Simulation summary

Task: estimate the r²SCAN result for Cu in Fm-3m.
Answer: calculated band gap 0.0 eV
Experimentally, it has a band gap of 0 eV (a metal, no gap).

Q: What does PBE give for β1-trinickel silicide?
A: The volume is 11 Å³/atom.